DFT results

Formula, System, Theory, Remark, Result
"V_O near the a-SiO2/a-InGaZnO4 interface, model 2", "0.5 Å into the amorphous InGaZnO4 from interface 2, total charge 0, reaction: among the atoms of the O vacancy + H2, a step that breaks In-Si, Zn-O and H-H and forms In-O, In-O, In-O, In-H, Zn-O, Zn-O and Si-H", RPBE, one path at one site in one model; not checked against measurements, ΔE_IS vs. neutral site + H2(g) 0.71 eV; ΔE_FS vs. neutral site + H2(g) -0.18 eV
ordinary Ga–O bond in the vicinity of the interface of amorphous Al2O3 on amorphous InGaZnO4, "2.3 Å into the amorphous InGaZnO4 from interface 1, total charge 0, reaction: among the atoms of Ga-O + H2, a step that breaks Ga-O, In-O, In-O, In-O, Zn-O, Zn-O, Zn-O, O-Al and H-H and forms In-O, In-O, Zn-O, Zn-H, Zn-O, O-H and O-Al", HSE06 hybrid DFT, one path at one site in one model; may include a change elsewhere in the stack; not checked against measurements, ΔE_IS vs. neutral site + H2(g) 0.58 eV; ΔE_FS vs. neutral site + H2(g) 1.10 eV
ordinary Hf–O bond in the vicinity of the interface of amorphous HfO2 on amorphous In2O3, "1.5 Å into the amorphous HfO2 from interface 2, total charge 0, reaction: among the atoms of Hf-O + H2, a step that breaks In-O, In-O, In-O, In-O, In-O, O-Hf and H-H and forms In-O, In-O, In-O, In-O, In-O, In-O, In-O, O-H and O-H", r2SCAN meta-GGA, one path at one site in one model; an end point may not be fully relaxed; may include a change elsewhere in the stack; not checked against measurements, ΔE_IS vs. neutral site + H2(g) 0.62 eV
an O vacancy near the interface of amorphous Al2O3 on amorphous In3GaZn2O8, "0.4 Å into the amorphous In3GaZn2O8 from interface 1, total charge 0, reaction: the O vacancy + H2 → 2 H on its cations", r2SCAN meta-GGA, one path at one site in one model; not checked against measurements, ΔE_IS vs. neutral site + H2(g) 0.32 eV; apparent reaction barrier measured from the isolated neutral site and gaseous H2 1.06 eV; ΔE_FS vs. neutral site + H2(g) -0.22 eV
oxygen vacancy near the a-Al2O3/a-InGa3Zn2O8 interface, "1.7 Å into the amorphous InGa3Zn2O8 from interface 2, total charge 0, reaction: the O vacancy + H2 → 2 H on its cations", HSE06 hybrid DFT, one path at one site in one model; an end point may not be fully relaxed; not checked against measurements, ΔE_IS vs. neutral site + H2(g) 0.59 eV; apparent reaction barrier measured from the isolated neutral site and gaseous H2 1.78 eV; ΔE_FS vs. neutral site + H2(g) 0.48 eV
oxygen vacancy near the a-HfO2/a-SiO2 interface, "5.5 Å into the amorphous HfO2 from interface 1, total charge 0, reaction: the O vacancy + H2 → 2 H on its cations", r2SCAN meta-GGA, one path at one site in one model; not checked against measurements, ΔE_IS vs. neutral site + H2(g) 0.41 eV; apparent reaction barrier measured from the isolated neutral site and gaseous H2 0.48 eV; ΔE_FS vs. neutral site + H2(g) -1.79 eV
oxygen vacancy near the a-HfO2/a-InGaZn4O7 interface, "6.7 Å into the amorphous InGaZn4O7 from interface 1, total charge 0, reaction: the O vacancy + H2 → 2 H on its cations", HISS, one path at one site in one model; not checked against measurements, ΔE_IS vs. neutral site + H2(g) 0.46 eV; apparent reaction barrier measured from the isolated neutral site and gaseous H2 1.94 eV; ΔE_FS vs. neutral site + H2(g) 1.15 eV
ordinary Zn–O bond in the vicinity of the interface of amorphous HfO2 on amorphous InGa3Zn2O8, "0.2 Å into the amorphous InGa3Zn2O8 from interface 2, total charge 0, reaction: Zn-O + H2 → Zn-H + H-O", HISS, one path at one site in one model; not checked against measurements, ΔE_IS vs. neutral site + H2(g) 1.39 eV; apparent reaction barrier measured from the isolated neutral site and gaseous H2 1.57 eV; ΔE_FS vs. neutral site + H2(g) 0.69 eV
O vacancy near the a-Al2O3/ZnO(11-20) interface, "0.5 Å into the ZnO from interface 1, total charge 0, reaction: the O vacancy + H2 → 2 H on its cations", HSE06 hybrid DFT, one path at one site in one model; the H2 is bound to the site; not checked against measurements, ΔE_IS vs. neutral site + H2(g) 0.69 eV; apparent reaction barrier measured from the isolated neutral site and gaseous H2 1.43 eV; ΔE_FS vs. neutral site + H2(g) -0.01 eV
an O vacancy near the interface of SiO2 on 4H-SiC(11-20), "0.0 Å into the amorphous SiO2 from interface 1, total charge 0, reaction: Si-Si + H2 → Si-H + H-Si", r2SCAN meta-GGA, one path at one site in one model; may include a change elsewhere in the stack; the reactants have a lower arrangement; not checked against measurements, ΔE_IS vs. neutral site + H2(g) 0.39 eV
V_O near the interfaces of a HfO2/SiO2 bilayer on Si(110), "1.2 Å into the amorphous SiO2 from interface 1, the upper (110) face of Si against SiO2, total charge 0, reaction: Si-Si + H2 → Si-H + H-Si", HSE06 hybrid DFT, one path at one site in one model; not checked against measurements, ΔE_IS vs. neutral site + H2(g) 0.56 eV; apparent reaction barrier measured from the isolated neutral site and gaseous H2 1.89 eV; ΔE_FS vs. neutral site + H2(g) -0.74 eV
regular Si-O bond near the interface of SiO2 on GaN(1-100), "1.3 Å into the amorphous SiO2 from interface 1, total charge 0, reaction: Si-O + H2 → Si-H + H-O", r2SCAN meta-GGA, one path at one site in one model; not checked against measurements, ΔE_IS vs. neutral site + H2(g) 0.19 eV; apparent reaction barrier measured from the isolated neutral site and gaseous H2 3.08 eV; ΔE_FS vs. neutral site + H2(g) 1.73 eV
ordinary In–O bond in the vicinity of the interface of amorphous Al2O3 on amorphous InGaZn4O7, "2.0 Å into the amorphous InGaZn4O7 from interface 2, total charge 0, reaction: In-O + H2 → In-H + H-O", RPBE, one path at one site in one model; not checked against measurements, ΔE_IS vs. neutral site + H2(g) 0.96 eV; apparent reaction barrier measured from the isolated neutral site and gaseous H2 1.92 eV; ΔE_FS vs. neutral site + H2(g) 1.53 eV
V_O near the GeO2/Ge(001) interface, "1.9 Å into the amorphous GeO2 from interface 1, total charge 0, reaction: Ge-Ge + H2 → Ge-H + H-Ge", r²SCAN+rVV10, one path at one site in one model; not checked against measurements, ΔE_IS vs. neutral site + H2(g) 0.06 eV; apparent reaction barrier measured from the isolated neutral site and gaseous H2 2.28 eV; ΔE_FS vs. neutral site + H2(g) 0.57 eV
a regular Si-Si bond near the interface of nitrided SiO2 on Si(001), "1.2 Å into the Si from interface 1, total charge 0, reaction: Si-Si + H2 → Si-H + H-Si", RPBE, one path at one site in one model; not checked against measurements, ΔE_IS vs. neutral site + H2(g) 0.31 eV; apparent reaction barrier measured from the isolated neutral site and gaseous H2 2.46 eV; ΔE_FS vs. neutral site + H2(g) 1.42 eV
regular Al-O bond near the interface of Al2O3 on As-terminated In0.5Ga0.5As(001), "1.0 Å into the amorphous Al2O3 from interface 1, the upper As-terminated (001) face of In0.5Ga0.5As against Al2O3, total charge 0, reaction: Al-O + H2 → Al-H + H-O", HISS, one path at one site in one model; the bonds that change differ from those named; not checked against measurements, ΔE_IS vs. neutral site + H2(g) 0.12 eV; apparent reaction barrier measured from the isolated neutral site and gaseous H2 2.26 eV; ΔE_FS vs. neutral site + H2(g) 2.06 eV
an O vacancy near the interface of amorphous ZrO2 on amorphous SiO2, "5.4 Å into the amorphous SiO2 from interface 1, total charge 0, reaction: Si-Si + H2 → Si-H + H-Si", RPBE, one path at one site in one model; may include a change elsewhere in the stack; not checked against measurements, ΔE_IS vs. neutral site + H2(g) 0.83 eV; apparent reaction barrier measured from the isolated neutral site and gaseous H2 3.06 eV; ΔE_FS vs. neutral site + H2(g) 1.16 eV
regular Si-O bond near the interface of SiO2 on Si0.75Ge0.25(001) strained to Si, "0.6 Å into the Si0.75Ge0.25 from interface 1, total charge 0, reaction: Si-O + H2 → Si-H + H-O", HSE06 hybrid DFT, one path at one site in one model; the reactants have a lower arrangement; not checked against measurements, ΔE_IS vs. neutral site + H2(g) 0.32 eV
V_O near the interfaces of a Hf0.5Zr0.5O2/SiO2 bilayer on Si(001), "0.1 Å into the amorphous SiO2 from interface 2, the first interface of SiO2 with Hf0.5Zr0.5O2, total charge 0, reaction: the O vacancy + H2 → 2 H on its cations", HISS, one path at one site in one model; not checked against measurements, ΔE_IS vs. neutral site + H2(g) 0.62 eV; apparent reaction barrier measured from the isolated neutral site and gaseous H2 1.13 eV; ΔE_FS vs. neutral site + H2(g) -1.69 eV
V_O near the orthorhombic Hf0.5Zr0.5O2(100)/amorphous SiO2 interface, "0.3 Å into the orthorhombic Hf0.5Zr0.5O2 from interface 1, total charge 0, reaction: the O vacancy + H2 → 2 H on its cations", r²SCAN+rVV10, one path at one site in one model; the bonds that change differ from those named; the reactants have a lower arrangement; not checked against measurements, ΔE_IS vs. neutral site + H2(g) 0.37 eV
a regular Hf-O bond near the interface of amorphous HfO2 on amorphous In3GaZn2O8, "1.7 Å into the amorphous HfO2 from interface 2, total charge 0, reaction: Hf-O + H2 → Hf-H + H-O", RPBE, one path at one site in one model; not checked against measurements, ΔE_IS vs. neutral site + H2(g) 1.41 eV; apparent reaction barrier measured from the isolated neutral site and gaseous H2 2.44 eV; ΔE_FS vs. neutral site + H2(g) 1.98 eV
oxygen vacancy near the a-HfO2/a-InGaZnO4 interface, "2.0 Å into the amorphous InGaZnO4 from interface 2, total charge 0, reaction: the O vacancy + H2 → 2 H on its cations", r2SCAN meta-GGA, one path at one site in one model; not checked against measurements, ΔE_IS vs. neutral site + H2(g) 0.65 eV; apparent reaction barrier measured from the isolated neutral site and gaseous H2 1.43 eV; ΔE_FS vs. neutral site + H2(g) 0.34 eV
oxygen vacancy near the a-Al2O3/a-SiO2 interface, "0.6 Å into the amorphous Al2O3 from interface 1, total charge 0, reaction: the O vacancy + H2 → 2 H on its cations", r²SCAN+rVV10, one path at one site in one model; not checked against measurements, ΔE_IS vs. neutral site + H2(g) 0.59 eV; apparent reaction barrier measured from the isolated neutral site and gaseous H2 1.26 eV; ΔE_FS vs. neutral site + H2(g) -0.55 eV
an O vacancy near the interface of Al2O3 on Ge(001), "0.4 Å into the amorphous Al2O3 from interface 1, the upper (001) face of Ge against Al2O3, total charge 0, reaction: among the atoms of the O vacancy + H2, a step that breaks Ge-H, Ge-H and Al-O and forms Ge-H, Ge-H, Ge-O, O-Al, Al-O and Al-H", r2SCAN meta-GGA, one path at one site in one model; not checked against measurements, ΔE_IS vs. neutral site + H2(g) 0.51 eV; ΔE_FS vs. neutral site + H2(g) 0.95 eV
an O vacancy near the interface of Al2O3 on GaN(0001), "0.8 Å into the amorphous Al2O3 from interface 1, the Ga face, (0001), of GaN against Al2O3, total charge 0, reaction: the O vacancy + H2 → 2 H on its cations", RPBE, one path at one site in one model; not checked against measurements, ΔE_IS vs. neutral site + H2(g) 1.12 eV; apparent reaction barrier measured from the isolated neutral site and gaseous H2 2.43 eV; ΔE_FS vs. neutral site + H2(g) 0.45 eV
vacant S site near the amorphous HfO2/monolayer MoS2 interface, "1.5 Å into the monolayer MoS2 from interface 1, total charge 0, reaction: the S vacancy + H2 → 2 H on its cations", r²SCAN+rVV10, one path at one site in one model; not checked against measurements, ΔE_IS vs. neutral site + H2(g) 0.14 eV; ΔE_FS vs. neutral site + H2(g) -0.29 eV